DFT results

- ordered Hf2Al0.5Ga0.5N in P2/m, #10: r2SCAN meta-GGA calculated band gap 0.00 eV
- Y3RhIn2Al3 in P-62m, #189: HSE06 hybrid DFT calculated band gap 0.00 eV
- ordered Hf0.5Zr0.5Ag, (110)-oriented film, approx. thickness 7 Å, Lu instead of the outermost Zr: HISS calculated band gap 0.00 eV
- Ge2Si2C(010) in Cm, #8, 5.4 Å thick layer: HSE06 hybrid DFT calculated band gap 0.00 eV
- Ga4AlN2As3 in R3m: HSE06 hybrid DFT calculated band gap 0.00 eV
- Ga4NP2As(010) in Cm, #8, 3.7 Å thick layer: HSE12 calculated band gap 3.36 eV
- AgBi2SbTe4 in I4/mmm, #139: r2SCAN meta-GGA calculated band gap 0.00 eV
- SrPtZn(10-10) in P-62m, #189, 18.8 Å thick layer: HSE06 hybrid DFT calculated band gap 0.00 eV
- CaNiSi3 in I4mm, (100) surface, 4.0 Å film: HSE12s calculated band gap 0.00 eV
- ordered Sc0.8Ga0.2N(010) in Immm, #71, 6.7 Å thick layer: SCAN+rVV10 calculated band gap 0.98 eV
- CrB-type manganese monoboride(001), 17.6 Å thick layer: HSE06 hybrid DFT calculated band gap 0.00 eV; vs experiment: bulk MnB (Pnma): band gap 0 eV (a metal, no gap)
- BiAsSe3 in R3m, sheet, 2 layers: HSE06 hybrid DFT calculated band gap 0.95 eV